Computed values

When SnSiGe2 [#42] is calculated with MS2 (remark: doubtful), the ΔE_mix vs. Fmmm SnGe and Fmmm SiGe is 20.50 meV per atom.
We ran r²SCAN on the (11-20) surface of Al3GaO6 [#148] (7.3 Å film) and found that its conduction band minimum below the vacuum level is 4.19 eV.
We ran GGA-PBEsol on Sn2CuAu [#44] and found that its N(E) within ~0.2 eV of E_F is 0.311 states/eV per atom.
We ran PET-OMat-S (machine-learned potential) on the (110) surface of rutile magnesium fluoride [#136] (6.5 Å film) and found that its surface energy per unit area is 0.59 J/m2.
We ran SCAN on neutral Vac_N in wurtzite aluminum nitride [#186] (36-atom cell) and found that its total magnetization of the cell is 1 μ_B and its maximum atom-resolved spin moment is 0.044 μ_B.
We ran HSE on GeBiSbSe4 [#160] (remark: doubtful: the step to a band edge, which was taken from another method's bands, may not hold here) and found that its calculated minimum direct band gap is 0.297 eV.
We ran AM05 on the (11-20) surface of Al2InN2P [#156] (5.2 Å film) and found that its ionization potential is 4.91 eV.
When neutral Vac_O (site 6 of 6) in Ga3AlO6 [#8] (30-atom cell, from the pure elements) is calculated with revTPSS (remark: doubtful: it includes the strain energy of another functional's geometry), the ΔE_f is 4.78 eV.
We ran PET-OMat-S (machine-learned potential) on the (11-20) surface of Cs4PBr [R-3m] (9.4 Å film) and found that its surface energy per unit area is 0.09 J/m2.
We ran TPSS on a (100) film of HfO2 (about 7 Å thick, with S for the outermost O) and found that its WF is 4.10 eV.
When the (11-20) surface of magnesium metagermanate ilmenite (4.9 Å film) is calculated with DFT-LDA, the surface energy per unit area is 1.61 J/m2.
When an atomically thin sheet of Sn3PbO4 [#38] (2 layers) is calculated with LAK (remark: doubtful), the conduction band minimum below the vacuum level is 2.37 eV.
We ran optB86b-vdW on a sheet of NbWS4 [Cm] (2 layers) and found that its N(E) within ~0.2 eV of E_F is 0.494 states/eV per atom.
When an atomically thin sheet of MoSeTe [#156] (1 layer) is calculated with PET-OMAD-S (machine-learned potential) (remark: doubtful: it includes the strain energy of another functional's geometry), the ΔE_f is -0.43 eV per atom.
When the (10-10) surface of ZrHf2CN2 [#164] (8.4 Å film) is calculated with r²SCAN+rVV10, the WF is 3.96 eV.
We ran BLYP on Ni2PdPtSi2Ge2 [#6] and found that its atomic volume is 15.7 A^3/atom.
We ran GGA-PBEsol on Nb4Zr3HfN8 [#187] and found that its ΔE_f is -1.62 eV per atom.
We ran PW91 on the (010) surface of AlGaS3 [#12] (5.4 Å film) (remark: doubtful: the cells may differ in a second way, such as a distortion that only some of them made, so their differences needn't come from the stated change) and found that its conduction band minimum below the vacuum level is 4.00 eV.
When S substituting for As in Al2PAs [R3m] (1 in 7) is calculated with LAK (remark: doubtful: it includes the strain energy of another functional's geometry), the ΔE_sub is 0.38 eV.
When the (11-20) surface of GaInP2 [#156] (8.0 Å film) is calculated with HSE06@PBE, the conduction band minimum below the vacuum level is 3.48 eV.
We ran GGA-PBE on the (010) surface of WTaGeSi3 [#38] (6.9 Å film) (remark: doubtful: it includes the strain energy of another functional's geometry) and found that its surface energy per unit area is 2.13 J/m2.
We ran PET-OMat-S (machine-learned potential) on the (100) surface of TiHfGe2Si2 [#5] (6.5 Å film) and found that its surface energy per unit area is 1.48 J/m2.
When the (001) surface of cubic PtBaAs (13.4 Å film) is calculated with GGA-PBEsol, the surface energy per unit area is 0.79 J/m2.
We ran GGA-PBEsol on the (110) surface of cubic sodium bismuthide (8.1 Å film) and found that its WF is 3.57 eV.
When the (10-10) surface of AgCaP [#189] (6.0 Å film) is calculated with GGA-PBEsol (remark: doubtful), the WF is 2.90 eV.
When Ga2PAs [#156] is calculated with GGA-PBEsol, the lattice parameter a is 3.909 Å, the unit-cell edge length c is 6.446 Å, the calculated density is 4.777 g cm⁻³, the average nearest-neighbor distance ⟨d_NN⟩ is 2.381 Å and the shortest interatomic distance d_min is 2.363 Å.
We ran r²SCAN+D4 on the (110) surface of CdO (cadmium oxide) [#216] (7.3 Å film) (remark: doubtful: it includes the strain energy of another functional's geometry) and found that its surface energy per unit area is 0.96 J/m2. In the lab, CdO (Fm-3m) shows a mean surface energy of 0.5 J/m² (rough surface enthalpy from heat of dissolution of powder, heat of solution calorimetry).
We ran PET-MAD-S 1.6 (machine-learned potential) on VSc2N3 [#164] and found that its arithmetic mean of the Voigt and Reuss shear moduli is 168.8 GPa, its modulus of elasticity (Hill average) is 411.6 GPa, its stiffness matrix element C11 is 466.4 GPa, its stiffness matrix element C12 is 145.9 GPa, its stiffness matrix element C13 is 127.9 GPa and its stiffness matrix element C33 is 460.8 GPa.
We ran PBE0@PBE on GaAl2Li3O6 [#12] and found that its calculated energy gap is 7.47 eV.
When a (100) film of W3Mo2 (about 13 Å thick ({211} on the underlying cubic axes), with Ta for the outermost W) is calculated with PBE+SOC, the WF is 3.81 eV.
When neutral C_Ge (site 2 of 2) in PbGeC2 [#156] (32-atom cell, from the pure elements) is calculated with MACE-MPA-0 (machine-learned potential), the ΔE_f is 2.33 eV.
We ran RPBE on a thin film exposing the (100) face of ZrTi (about 8 Å thick ({11-20} on the underlying hexagonal axes)) and found that its WF is 3.01 eV.